Simulation summary

Task: estimate the HSE result for lanthanum fluoride in P6₃/mmc, No. 194.
Answer: theoretical band gap 7.90 eV
Experiment gives LaF3 (P-3c1) a band gap of 9.7 eV.

Task: estimate the B3LYP result for Ca₂₆ThC₂₇Se₉ in P3m1, No. 156.
Answer: enthalpy of formation -0.76 eV per atom

Q: What does r2SCAN+rVV10 give for K₆Bi₂O (2-1-13) in R-3, No. 148?
A: The specific surface energy is 0.32 J/m^2.

Q: What does r2SCANh give for Y₄BiTa₁₁O₃₆ in P-1, No. 2?
A: The bandgap calculated with spin–orbit coupling (SOC) is 3.45 eV, the ρ_calc is 8.06 g/cm^3 and the formation energy with respect to competing phases is 28 meV/atom.